{"formula": "Tl2Cr2TeS6", "sg": "C2/m", "xc": "r2SCAN", "volume [Å³/atom]": 23.6}
{"formula": "LaIr2Sn2", "sg": "P4/nmm", "xc": "r2SCAN", "D(E_F) [per eV per atom]": 0.53}
{"formula": "Pd7AsP2", "sg": "I4/mmm", "xc": "r2SCAN", "real part of the dielectric function at 633 nm": -3.3, "ε_2 at 633 nm": 18}
{"formula": "Pd6BiSe", "sg": "R-3m", "xc": "r2SCAN", "DOS at E_F with SOC [per eV per atom]": 0.58}